Task: estimate the DFT (PBEsol) result for HfO₄Sn in P2₁/c (+1% [001] uniaxial strain).
Answer: static permittivity 19